Simulation summary

tetragonal lutetium niobate (space group I41/amd) by PBEsol → energy of formation -3.12 eV per atom
rhombohedral CdHg2ZnTe4 (space group R3m), in the PbHg2ZnTe4 lattice by r2SCAN → density of states within about 0.2 eV of the Fermi level 0.511 states/eV per atom
monoclinic TaMo2W3Al2 (space group C2), -0.5% biaxial strain parallel to (001) by PET-OMat-S (machine-learned potential) → energy relative to the unstrained cell 1.175 meV/atom, mean in-plane stress, positive in tension -2.327 GPa
orthorhombic HfCoGe (space group Pnma), +4.5% biaxial strain parallel to (010) by v2-sregTM → density of states within about 0.4 eV of the Fermi level 0.730 states/eV per atom